Calculated properties

MoMgPb2O6 (space group Fm-3m, cubic)
functional: revPBE+U
ΔE (vs. I4/m phase): 9.22 meV/atom

cubic PbTiO3 (space group Pm-3m), started as Pmmm
functional: PBEsol
ΔE (vs. I4/m phase): -3.89 meV/atom

VO2 (space group Fm-3m)
functional: PBE
remark: doubtful
ΔE (vs. I4/m phase): 275.9 meV/atom

cubic perovskite ZrPbO3
functional: WC
remark: doubtful: it includes the strain energy of another functional's geometry
ΔE (vs. I4/m phase): -26.07 meV/atom

Sr2ZrTiO6 (space group P4mm)
functional: WC
ΔE (vs. I4/m phase): 30.92 meV/atom

Li6NBr3 (space group C2/m)
functional: PBE
ΔE (vs. I4/m phase): -6.29 meV/atom

NiO2 (space group P6_3/mmc, hexagonal)
functional: PBE+D3(BJ)
ΔE (vs. I4/m phase): -35.19 meV/atom

NbCl5 (space group Immm, orthorhombic)
functional: PBE
remark: doubtful: it includes the strain energy of another functional's geometry
ΔE (vs. I4/m phase): 354.3 meV/atom

SnS2 (space group Imma, orthorhombic)
functional: MACE-MPA-0 (machine-learned potential)
remark: doubtful: it includes the strain energy of another functional's geometry
ΔE (vs. I4/m phase): 111.9 meV/atom